Calculated properties

With PBEsol on HSE06 geometries, we obtain for F on O's site next to In on Sn's site in rutile SnO2 (space group P42/mnm) (charge +1, spin 1/2, about Cs symmetry, nucleus: Sn with 6 O at 2.00 to 2.17 Å, 2.17 Å from the atom with the most spin) (remark: the isotropic part lacks core polarization) a ¹¹⁹Sn isotropic hyperfine parameter of 122 MHz and an axial component b of the tin-119 hyperfine tensor (A∥ = A_iso + 2b) of 2.64 MHz.